Q: What does r2SCAN+rVV10 give for NiSc₂Si [Fm3̄m]?
A: The formation energy is -0.57 eV per atom.

Q: What does r2SCAN+D4 give for TaSc₆Te₇I₇ [P3]?
A: The formation energy is -1.26 eV per atom.

Task: estimate the r2SCAN result for TiCdYO₄F [Pnma].
Answer: formation energy -3.10 eV per atom

Q: What does r2SCAN give for CsLaIr4Si4 [P4/nmm]?
A: The formation energy is -0.81 eV per atom.

Q: What does vdW-DF-cx give for La₂Cs₂Te₃ [R3̄m]?
A: The formation energy is -1.31 eV per atom.

Q: What does r2SCAN give for HfZrAu2 [P4mm]?
A: The formation energy is -0.59 eV per atom.

Task: estimate the r2SCAN result for Cu2Se [P-1].
Answer: formation energy -0.12 eV per atom
Experiment gives Cu2Se (α) a formation enthalpy of -59.3 kJ/mol, or -0.20487 eV/atom (298 K).

Q: What does r2SCANh give for zinc germanium nitride [P4̄m2]?
A: The formation energy is -0.30 eV per atom.

Q: What does r2SCAN give for SrNd2Ga2O7 [P21/c]?
A: The formation energy is -2.89 eV per atom.

Q: What does r2SCAN0 give for LiBa7Ca8O16 [P1]?
A: The formation energy is -2.79 eV per atom.

Q: What does r2SCAN give for Cu₄Ag₁₂TeBr₁₅ [I4̄3m]?
A: The formation energy is -0.38 eV per atom.

Task: estimate the r2SCAN result for Rh₄Ru₁₁La₄GeAs₄₈ [R3̄].
Answer: formation energy -0.55 eV per atom

Task: estimate the r2SCAN result for TaAsO₄ [Pmna].
Answer: formation energy -2.31 eV per atom

Q: What does r2SCAN+rVV10 give for Li₃B₁₃N₁₃ [Pm]?
A: The formation energy is -1.26 eV per atom.

Q: What does r2SCAN give for ReV₂Ba₃RbO₁₂ [P3̄m1]?
A: The formation energy is -2.77 eV per atom.

Q: What does r2SCAN+rVV10 give for Bi6RhThO8(NO3)8 [Cm]?
A: The formation energy is -0.87 eV per atom.